First-principles data

r²SCAN+rVV10 with HSE06 band edges run on Fd3̄m Ge(100) on top of I4̄2m Cu₂WS₄(001) finished: valence band offset E_v(Ge) − E_v(Cu₂WS₄) = 1.56 eV, conduction band offset E_c(Ge) − E_c(Cu₂WS₄) = -0.0673 eV
r²SCAN+rVV10 with HSE06 band edges run on Pnnm RuAs₂(001) on top of I4̄2d ZnCN₂(110) finished: valence band offset E_v(RuAs₂) − E_v(ZnCN₂) = 1.64 eV, conduction band offset E_c(RuAs₂) − E_c(ZnCN₂) = -2.28 eV
HSE06 + spin-orbit coupling run on GaP/GaAs₀.₃₇₅P₀.₆₂₅ heterojunction, coherently strained to (001)-oriented GaP finished: conduction band offset E_c(GaAs₀.₃₇₅P₀.₆₂₅) − E_c(GaP) = -0.0114 eV, valence band offset E_v(GaP) − E_v(GaAs₀.₃₇₅P₀.₆₂₅) = -0.317 eV, calculated energy gap of GaP = 2.22 eV, calculated energy gap of GaAs₀.₃₇₅P₀.₆₂₅ = 1.89 eV
r²SCAN+rVV10 run on V(110) on Hf-ended SrHfO3(010) (orthorhombic perovskite structure) finished: interface distance d_int = 1.45 Å
HSE06 + spin-orbit coupling run on In₀.₂₅Al₀.₇₅Sb/AlSb heterojunction, coherently strained to (001)-oriented AlSb finished: conduction band offset E_c(AlSb) − E_c(In₀.₂₅Al₀.₇₅Sb) = 0.00822 eV, valence band offset E_v(In₀.₂₅Al₀.₇₅Sb) − E_v(AlSb) = 0.185 eV, calculated energy gap of In₀.₂₅Al₀.₇₅Sb = 1.35 eV, calculated energy gap of AlSb = 1.54 eV
r²SCAN+rVV10 run on P6₃/mmc Ti(0001)/Fddd TiSi₂(111) interface, lattice match 3 finished: work of separation W_sep = 3.84 J/m², smallest cross-interface atomic separation = 2.40 Å, contact potential difference Φ(Ti) − Φ(TiSi₂) = 0.0780 eV
r²SCAN+rVV10 with HSE06 band edges run on P6₃/mmc MoSe₂(0001) contacted by R3̄m Y₂C(0001) (remark: this method failed a lab check: a barrier's change between two metals on one substrate) finished: electron Schottky barrier = 0.551 eV, hole Schottky barrier = 0.850 eV
r²SCAN+rVV10 with HSE06 band edges run on I4̄2d SiO₂(100) contacted by Im3̄m Nb(110) (remark: this method failed a lab check: a barrier's change between two metals on one substrate) finished: electron Schottky barrier = 2.70 eV, hole Schottky barrier = 5.13 eV
r²SCAN+rVV10 with HSE06 band edges run on Imma Zn₂SnO₄(010) [spinel (110)] contacted by Im3̄m Na(110) (remark: this method failed a lab check: a barrier's change between two metals on one substrate) finished: electron Schottky barrier = 0.105 eV, hole Schottky barrier = 2.71 eV
r2SCAN meta-GGA run on ilmenite-type CuVO₃ (R3̄) finished: ΔE_f = -1.92 eV atom⁻¹
r²SCAN+rVV10 with HSE06 band edges run on Fm-3m Al(100) on Fm-3m RbCl(100) (remark: this method failed a lab check: a barrier's change between two metals on one substrate) finished: electron Schottky barrier = 2.60 eV, hole Schottky barrier = 3.69 eV
r²SCAN+rVV10 with HSE06 band edges run on Fm3̄m K₂PtCl₆(100) contacted by Pm3̄m TiRu(100) (remark: this method failed a lab check: a barrier's change between two metals on one substrate) finished: electron Schottky barrier = 0.200 eV, hole Schottky barrier = 2.72 eV
r²SCAN+rVV10 run on P31c Si₃N₄(101̄0)/Pnma CaSnO₃(100) interface, lattice match 2 finished: work of separation W_sep = 3.70 J/m², smallest cross-interface atomic separation = 1.63 Å, interfacial dipole = 2.84 eV
r²SCAN+rVV10 run on Pnma SrZrO₃(010)/Fd3̄m Ge(100) interface finished: work of separation W_sep = 1.17 J/m², smallest cross-interface atomic separation = 1.86 Å, interfacial dipole = -1.05 eV
r²SCAN+rVV10 run on SnS/WSi₂N₄ heterobilayer finished: binding energy between the layers = 17.8 meV/Å², vertical distance between the layers = 3.42 Å, interfacial dipole = 0.226 eV
r²SCAN+rVV10 run on Fd-3m ZrW2(111) on P-3m1 Ge2Sb2Te5(0001) finished: smallest cross-interface atomic separation = 2.70 Å, interfacial dipole = 0.498 eV